Calculated properties

| compound | space group | theory | remark | density of states within about 0.2 eV of the Fermi level [states/eV per atom] |
|---|---|---|---|---|
| ScSbSTe2 | R3m | LDA | doubtful | 0.022 |